Computed values

When a neutral P vacancy (site 2 of 4) in Ga3Al3P4As2 (space group Cm) (36-atom cell, from the pure elements) is calculated with r²SCAN, the formation energy E_f is 4.5 eV.
We ran PET-OMAD-S (machine-learned potential) on monoclinic LaLuO12W3 (space group Cc, #9) and found that its compression modulus is 48 GPa.
When triclinic B7GaIn2N10 (space group P1, #1) is calculated with r²SCAN (remark: doubtful), the directional harmonic mean hole mass ⟨1/mh*⟩⁻¹ is 1.189 m₀.
When a Sn dopant on a Ga site (Sn(Ga)) (site 2 of 3) in orthorhombic AuCa2Ga4Pd3 (space group C222, #21) (site fraction 1/12) is calculated with GGA-PBEsol (remark: doubtful: the cells may differ in a second way, such as a distortion that only some of them made, so their differences needn't come from the stated change), the electronic DOS in a window of about ±0.4 eV centered on the Fermi energy is 0.503 states/eV per atom.